First-principles data

| Crystal | Space group | System | Method | Remark | Result |
|---|---|---|---|---|---|
| short-circuited Mo(110)/ZrO<sub>2</sub>(001)/Mo(110) capacitor with a polar Pca2_1 film | - | 8 cation planes thick, bcc Mo strained to fit the film, abrupt single-domain model, polarization counted from cubic fluorite, with 1/2 N added for each outermost cation at its top interface, polarized toward the top interface | TASK on r2SCAN+rVV10 geometries | not checked against measurements | shift in the top-electrode electron injection barrier, referenced to the stoichiometric interface -0.64 eV |
| first transition state for Ge-Si bond cleavage by F⁻ in the SiGe cluster model GeH<sub>2</sub>(SiH<sub>3</sub>)-SiH<sub>3</sub> in water | - | 4 further explicit waters, etchant at 1 mol/L, direct path with no adduct; at this point: Ge-F forms, Ge-O forms and Ge-Si breaks | B3LYP-D4/C-PCM | - | internuclear distance of the scissile Ge–Si bond to the leaving group 4.103 Å; magnitude of the imaginary vibrational frequency 88 cm-1 |
| a Ga vacancy near the interface of SiO2 on the polar faces of Al0.25Ga0.75N | - | 5.8 Å into the Al0.25Ga0.75N from interface 1, the metal face, (0001), of Al0.25Ga0.75N against SiO2, at a site bonded to 4 N, Fermi level at the VBM of Al0.25Ga0.75N, against α-Ga | r2SCAN | one site in one model; the defect moves or rebonds away from this site; includes a wider rearrangement of the stack; not converged with the cell's size; an unsure charge correction; not checked against measurements | E<sub>f</sub> (q = +3) 6.63 eV |
| WS<sub>2</sub>, 6 layers, stacked AbA BcB CaC BcB CaC AbA | - | stacking listed bottom to top, anions in uppercase | rev-vdW-DF2 | not checked against measurements | lattice constant (fixed at the monolayer value) 3.170 Å; out-of-plane potential difference (top minus bottom, in vacuum) -183.1 mV; out-of-plane 2D polarization (positive upward) -1.621 pC/m |
| amorphous In-Ga oxide (In:Ga = 2:1) | - | Ga atom (bonded to 5 O; 3.14 Å from the defect) at interstitial H (charge -1; as H on metal; nearest metals Ga at 1.7 Å, In at 2.2 Å, In at 2.8 Å, Ga at 2.9 Å and Ga at 3.1 Å) | HSE06 on r2SCAN geometries | such values missed their lab check; a learned potential made the glass; the structure isn't a minimum in HSE06; usually not the lowest form at this charge; the sign means little, as η is near 1 | ⁷¹Ga NMR quadrupolar coupling parameter C_Q -10.7 MHz |
| H<sub>3</sub>PO<sub>4</sub> attack on a Si(OSiH<sub>3</sub>)F<sub>2</sub>-OSiH<sub>3</sub> cluster representing SiO<sub>2</sub> with Si–O bond rupture in aqueous medium | - | A-type (associative) path, +1 explicit H2O, 1 M etchant | r2SCAN-D4/SMD//B3LYP-D4 | this method missed its lab check; the change with temperature is unreliable | common logarithm of the transition-state theory (TST) rate per bond per second in 1 molar etchant at 80 °C 4.4; common logarithm of the transition-state theory (TST) rate per bond per second in 1 molar etchant at 160 °C 4.0 |
| interstitial O at the Σ27 35.4° asymmetric GB (1 -4 1)/(-11 -4 5) in fcc Ir | - | stability rank 40 (of 123 sites, from the most stable down) by ML interatomic potential, 1.06 solute atoms per nm² of area | r2SCAN + Landauer transport | this method missed its lab check on pure metals' clean boundaries; the solute changed the boundary's structure | excess specific resistance relative to the clean boundary 0.034 fΩ m²; area-normalized resistance 0.656 fΩ m²; electron reflection coefficient R (mean), (1 -4 1) side incidence 57.6 %; electron reflection coefficient R (mean), (-11 -4 5) side incidence 56.8 %; Landauer conductance per unit cross-sectional area 0.8715 ×10¹⁵ S/m² |
| nitrided SiO<sub>2</sub> on the (0001) and (000-1) faces of 4H-SiC | - | C atom (bonded to 4 Si at 1.87 to 1.90 Å; 2.4 Å from the defect's centre; 3.3 Å into the 4H-SiC from the interface at the C face (000-1) of 4H-SiC) at interstitial H (charge 0; spin moment 1 μB; 2.1 Å into the 4H-SiC from the interface at the C face (000-1) of 4H-SiC) in a stack | HSE06 ΔSCF | atoms' shifts narrowly missed their lab check; one small model of the interface; the mean of any spin-split line | C 1s core-level shift relative to the same atom in the defect-free structure -0.20 eV |
| monoclinic hafnia | - | scandium substitutional on hafnium paired with a tin substitutional on hafnium (Sc<sub>Hf</sub>–Sn<sub>Hf</sub>), charge 0, spin 1/2, about C1 symmetry, nucleus: Sn with 7 O at 2.03 to 2.42 Å, part of the defect, 5.83 Å from the atom with the most spin | DD-PBE0 on HSE06 geometries | - | local spin population from Voronoi analysis 0.000 electrons |
| Si(CH<sub>2</sub>CH<sub>2</sub>CF<sub>3</sub>)(CH<sub>3</sub>)<sub>2</sub>-OSiH<sub>3</sub> cluster (model of a silylated oxide or low-k film) undergoing Si-O bond scission by water with H<sub>3</sub>PO<sub>4</sub> assistance in aqueous solution | - | 1 M etchant, +3 explicit H2O, direct reaction, no adduct formed | r2SCAN-D4/SMD//B3LYP-D4 | this method missed its lab check | activation free energy at 25 °C (largest rise from the reactants or any earlier minimum) 104.8 kJ mol⁻¹; common logarithm of the transition-state theory (TST) rate per bond per second in 1 molar etchant at 25 °C -5.6 |
| single manganese adatom at the B-type step edge, with its triangular microfacet, on palladium (111) | - | - | PBEsol | - | distance to the closest Pd atom at the foot of the step 2.47 Å; AIM atomic charge at the step's foot 0.75 e; magnitude of the Hirshfeld spin moment at the step's foot 4.29 μB |
| Na<sub>2</sub>Si<sub>2</sub>O<sub>5</sub> glass | - | reaction Si-O + HF → Si-F + H-O of one molecule with one Si-O bond, one reaction site chosen for a low transition state: 1.57 Å bond, attacked Si 4-fold coordinated by O, leaving O linked to 1 Si and 3 Na, making angles of 94°, 99° and 127° with the bond | r2SCAN+rVV10 | a learned potential made the glass; other bonds change too; the attacked bond doesn't fully break | ZPE-corrected minus uncorrected reaction energy (both measured from the free gas and the empty glass) 0.11 eV |
| wurtzite gallium nitride | - | fluorine substitutional on nitrogen paired with a manganese substitutional on gallium (F<sub>N</sub>–Mn<sub>Ga</sub>), charge -1, spin 5/2, about C1 symmetry, nucleus: Ga with 4 N at 1.91 to 1.97 Å, 3.15 Å from the atom with the most spin | HSE06 | the isotropic part lacks core polarization | ⁶⁹Ga isotropic hyperfine coupling 8.65 MHz; axial hyperfine coupling constant b of ⁶⁹Ga (with A∥ = a + 2b) 0.63 MHz |
| unsupported 5-cation-layer Hf<sub>0.5</sub>Zr<sub>0.5</sub>O<sub>2</sub> (-111) slab cleaved from the monoclinic P21/c phase | - | alternating Hf/Zr planes, under -3% in-plane biaxial strain, no adsorbates | r2SCAN on r2SCAN+rVV10 geometries | not checked against measurements | magnitude of the vacuum-level step across the film 0.12 eV |
| bare Ta(110) | - | ordered monolayer of the carboxylic acid C13H23F3O2 (R-COOH → RCOO* + ½ H2, R = 12,12,12-trifluorododecyl), 4.35 molecules per nm², 1 per cell | rev-vdW-DF2 | this kind of calculation missed its lab check; a carboxylate has bent over, and binds through its carbon too | SAM thickness (uncoated surface's top atom to molecules' top atom, H atoms excluded) 15.5 Å |
| the gas-phase ligand exchange WHF5 + SiH4 → WH2F4 + SiH3F | - | - | ωB97X-D3(BJ) | - | entropy of activation at 298 K and 1 bar (singlet pathway, from separated reactants) -156.9 J/(mol K); ZPE contribution to ΔH‡ relative to the separated reactants on the singlet surface 11.3 kJ mol⁻¹ |
| interstitial H atom near the interface of an Al<sub>2</sub>O<sub>3</sub> layer on Ge(001) | - | 3.9 Å into the Ge from interface 1, the upper (001) face of Ge against Al2O3, bonded to 2 Ge at charge +1, bonded to 1 Ge at charge -1, Fermi level at the VBM of Ge, against H2 molecules | HISS | one site in one model; not checked against measurements | E<sub>f</sub> (q = +1) 1.04 eV; E<sub>f</sub> (q = 0) 1.63 eV; E<sub>f</sub> (q = -1) 2.22 eV |
| α-cristobalite SiO<sub>2</sub>(101) surface with 4.9 single silanol groups per nm² | - | band of the N-C stretch of CH2 bonded to C and N (mixed with the C-C stretch of CH3 bonded to C; the lower in wavenumber of 2 such; one mode per cell) at the reacting site after the step O-H* + Hf(NEtMe)4 → O-Hf(NEtMe)3* + HNEtMe, 1.6 nm² surface cell | rev-vdW-DF2 | such values missed their lab check in r2SCAN+rVV10; the product may have lower forms | band position (harmonic approximation) 840 cm-1 |
| H loss from cyclo[C(CHCH<sub>2</sub>)CHCHCHCH]* to the surface, giving cyclo[C(CHCH)CHCHCHCH]* + H*, on Rh(100) | - | - | RPBE//rev-vdW-DF2 | - | activation energy from the adsorbed reactant 0.63 eV |
| (100) surface of TiN, initially bare, with 11.2 oxygen atoms added per square nanometer | - | recoil ejection of Ti from the surface, θ = 0° kick along the outward normal to Ti, 23.52 eV, anchored by 1 Ti-N and 4 Ti-O bonds, 0.42 Å below the highest atom, 0.71 nm² cell, 0 K, single trajectory | r2SCAN molecular dynamics | - | vertical rise Δz of Ti at 5.61 fs 0.54 Å; vertical rise Δz of Ti at 11.52 fs 1.08 Å; vertical rise Δz of Ti at 16.82 fs 1.52 Å; vertical rise Δz of Ti at 24.06 fs 2.05 Å; vertical rise Δz of Ti at 32.76 fs 2.58 Å; vertical rise Δz of Ti at 41.44 fs 3.02 Å |
| antiparallel bilayer of CdI2-type ZnBr2 on HfSe2 midway between AbC AcB and AbC BaC stacking | - | site letters run upward, cations lowercase and anions uppercase, layers constrained to equal in-plane lattice constants | rev-vdW-DF2 | not checked against measurements; sensitive to the choice of valence shells | relative stacking energy (AbC AcB set to zero) 16.83 meV per unit cell; van der Waals gap (distance between facing atomic planes) 3.285 Å |
| gaseous Mg(EtCp)(NH2) | - | name: amido(ethylcyclopentadienyl)magnesium | ωB97X-D3(BJ) | - | shortest center-to-ligand Mg-C distance 2.298 Å; longest Mg–C distance from the central atom to a ligand 2.313 Å; interatomic distance d(Mg-N) 1.892 Å; EtCp-Mg-N angle 177 degrees |
| Nb3Al | Pm-3n | free-standing 0.86 nm diameter [110] nanowire, 24 atoms per repeat, as Al6Nb18 | r2SCAN | magnetic here, unlike the bulk, perhaps spuriously; functionals differ widely on its moments | max. site magnetic moment 0.63 μB; algebraically smallest magnetic moment on any atom (largest moment defined as positive) -0.14 μB; Σμ_i over all atoms in the 24-atom cell 1.72 μB |
| rhombohedral BaTiO3 | R3m | Pt on Ti's site | DD-RSH-CAM | - | nearest-neighbour distance d<sub>NN</sub> of Pt (neighbour: O), charge 0 2.00 Å; distance of the Pt atom from the lattice site, charge 0 0.19 Å; nearest-neighbour distance d<sub>NN</sub> of Pt (neighbour: O), charge -1 2.03 Å; distance of the Pt atom from the lattice site, charge -1 0.17 Å; nearest-neighbour distance d<sub>NN</sub> of Pt (neighbour: O), charge -2 2.04 Å; distance of the Pt atom from the lattice site, charge -2 0.14 Å |